Formula & Symmetry & System & Theory & Remark & Result \\
\hline
SiH3SiH2–H bond-breaking step Si2H6* → SiH3SiH2* + H* on Si-terminated Mo3Si(110) with 3.7 PF3 nm⁻² preadsorbed & - & surface cell area 1.35 nm² & RPBE//rev-vdW-DF2 & not checked against measurements; the layer rearranges into a higher form than its reference, and a lower one may exist & surface reaction energy ΔE, each adsorbate in its own cell -0.24 eV \\
subsurface interstitial F under the Si/Ti-terminated C54-TiSi2(131) surface & - & axes a < b < c, the most weakly bound atom of an adsorbed layer of 9.5 F atoms/nm² (7 per cell), with the others left on the surface, most stable site 2.15 to 4.3 Å deep & r2SCAN+rVV10 on rescaled rev-vdW-DF2 geometries & the same calculation in rev-vdW-DF2 missed its lab check on pure metals; metastable, as a structure with a displaced host atom lies lower; reference state: metastable, as a structure with a displaced host atom lies lower & energy relative to the F adatom 3.41 eV \\
hydroxylated α-Al2O3(0001), with 15.3 bridging OH per nm² & - & reaction O-AlEt2* + O3 → O-AlEt(OOOEt)* (oxidant's insertion; following O-H* + AlEt3 → O-AlEt2* + C2H6; the grafted Al is bonded to one O and one OH of the surface), 1.37 nm² cell & r2SCAN+rVV10 & - & length of the newly formed Al-O bond in the product 1.81 Å; length of the newly formed C-O bond in the product 1.44 Å \\
M-phase (P21/c) Hf0.5Zr0.5O2 (-111) film with 6 layers of metal ions and vacuum on both sides & - & Hf and Zr in alternate planes, 2×1 cell, bare, doped with 1 Si for Hf per 88 Å² cell, dopants in the outermost cation layer & one-shot HSE06 on r2SCAN+rVV10 orbitals and geometries & not checked against measurements & solution energy with α-cristobalite consumed and monoclinic HfO2 released 0.962 eV per Si \\
molybdenum & Im-3m & ordered Ge-for-Mo substitution (1 per 16 Mo sites), uncharged Mo15Ge ordered cell, symmetry Pm-3m, pulled along [100] under uniaxial stress & DFT (PBEsol) & - & true stress at 13.8% elongation 24.3 GPa; true stress at 15% elongation 23.4 GPa \\
Cl atom on Cp-precovered (1.9 nm⁻²) Co/Si-terminated CoSi(100) & - & surface cell area 1.56 nm² & RPBE//rev-vdW-DF2 & the same calculation in rev-vdW-DF2 missed its lab check on clean surfaces & E_ads (negative if bound) -2.98 eV \\
the aqueous cleavage of the Ge-Si bond of Ge(OH)F2-SiH3 (a cluster model of SiGe) by HF2⁻ & - & 3 further explicit waters, etchant at 1 mol/L, associative path & ωB97M-V/SMD//B3LYP-D4 & this method missed its lab check & electronic energy change on forming the reactant complex from the isolated reactants -46.7 kJ/mol; ΔE_elec of the first intermediate (adduct) vs. separated reactants -70.0 kJ/mol; ΔE_TS2 vs. isolated reactants, Ge-F formation + H transfer -38.0 kJ/mol; electronic energy of the second intermediate (adduct) relative to the isolated reactants -39.8 kJ/mol; relative electronic energy of TS3 (Ge–Si scission with H transfer, separated reactants = 0) 87.3 kJ/mol; ΔE_elec of the product complex vs. separated reactants -91.3 kJ/mol \\
wurtzite GaN & P63mc & Li on Ga's site next to interstitial Li, charge -1, atom: Li with 4 N at 1.85 to 2.23 Å and 1 Li at 1.92 Å, part of the defect & HSE06 ΔSCF on r2SCAN geometries & such values missed their lab check, which had only other elements & Li 1s core-level binding energy shift relative to substitutional Li on the Ga site in charge state -2 1.12 eV \\